Computed values

LiPt₂ (space group No. 227) by r2SCAN -> theoretical density 13.14 g cm⁻³, ΔE vs. competing phases 74 meV per atom, atomization energy per atom 4.78 eV atom⁻¹, density of states at the Fermi energy 0.35 per eV per atom
Cd₂Cl₇Rb₃ (space group No. 139) by r²SCAN+rVV10 -> theoretical density 3.44 g cm⁻³, ΔE vs. competing phases 14 meV per atom, atomization energy per atom 3.09 eV atom⁻¹
Tl2Ag2SiS4 (space group Ibam) by r2SCAN -> theoretical density 6.03 g cm⁻³, ΔE vs. competing phases -9 meV per atom, atomization energy per atom 3.46 eV atom⁻¹
Bi₃Br₂LiO₄ (space group No. 38) by r2SCAN -> theoretical density 7.42 g cm⁻³, ΔE vs. competing phases -46 meV per atom, atomization energy per atom 3.69 eV atom⁻¹